Computed values

Crystal; Case; Functional; Remark; Result
perovskite-type CaTiO3 co-doped on the Ca sublattice with 1 La and 1 Li per 8 formula units; configuration: lowest-energy found, stress: none, space group: Pm, axes: pseudocubic (a ≤ b ≤ c); r²SCAN+rVV10; not checked against measurements; "lattice constant a 3.808 Å; unit cell parameter b 3.809 Å; unit-cell dimension c 3.838 Å; volume per formula unit 55.66 Å^3"
bare, unpassivated (110) GaAs; "C atom (bonded to O and 2 C; one of 2 alike) of intact adsorbed acetylacetone (enol), at a coverage of 0.74/nm²"; PBEsol ΔSCF on r²SCAN+rVV10 geometries; "not checked against measurements; less sure, as electrons probably drifted into a level that the hole pulls down"; ΔBE of C 1s with respect to C bonded to O and 2 C in isolated acetylacetone (C-O 1.25 Å, C-C 1.43 to 1.50 Å) -1.13 eV